DFT results

hcp Ru(0001) / 14.3 O atoms per nm² / CsCl-type RuAl(110) junction, from bottom to top, 15:8 cell coincidence, strain no more than 2%, close-packed rows aligned; PBEsol + Landauer transport (remark: the same calculation in r2SCAN missed its lab check on sharp joins of pure metals; an idealized interface; may not be converged; its magnetic state is unsure; a lower structure may exist); spin-up resistance-area product 4.52 fΩ m²; AR_↓ 4.52 fΩ m²